{"compound": "cubic Y2ZnIn", "space_group": "Fm-3m, cubic", "system": "+0.5% biaxial strain in the (110) plane", "method": "r2SCAN meta-GGA", "remark": "without LO-TO splitting", "highest phonon wavenumber at q = 0 (without LO–TO splitting) [cm-1]": 154}
{"compound": "cubic manganese aluminum", "space_group": "Pm-3m, cubic", "system": "-1.6% biaxial strain in the (110) plane", "method": "optPBE-vdW", "remark": "without LO-TO splitting", "highest phonon wavenumber at q = 0 (without LO–TO splitting) [cm-1]": 359}
{"compound": "VTa5Pt2", "space_group": "P-4m2", "method": "MACE-MPA-0 (machine-learned potential)", "remark": "without LO-TO splitting", "highest phonon wavenumber at q = 0 (without LO–TO splitting) [cm-1]": 178}
{"compound": "tetragonal VMnGa", "space_group": "I4mm, tetragonal", "method": "MACE-MPA-0 (machine-learned potential)", "remark": "without LO-TO splitting", "highest phonon wavenumber at q = 0 (without LO–TO splitting) [cm-1]": 273}
{"compound": "BaSrAsI", "space_group": "R3m", "system": "+0.8% biaxial strain in the (11-20) plane", "method": "GGA-PBEsol", "remark": "without LO-TO splitting", "highest phonon wavenumber at q = 0 (without LO–TO splitting) [cm-1]": 146}
{"compound": "monoclinic MgZnHgO3", "space_group": "P2/m, monoclinic", "system": "-1% uniaxial strain along [001]", "method": "r2SCAN meta-GGA", "remark": "without LO-TO splitting", "highest phonon wavenumber at q = 0 (without LO–TO splitting) [cm-1]": 690}
{"compound": "D023 Pd3In", "system": "+2% uniaxial strain along [001]", "method": "r2SCAN meta-GGA", "remark": "without LO-TO splitting", "highest phonon wavenumber at q = 0 (without LO–TO splitting) [cm-1]": 197}
{"compound": "rhombohedral Pt4Hg", "space_group": "R-3m, rhombohedral", "method": "PET-OMAD-S (machine-learned potential)", "remark": "without LO-TO splitting", "highest phonon wavenumber at q = 0 (without LO–TO splitting) [cm-1]": 183}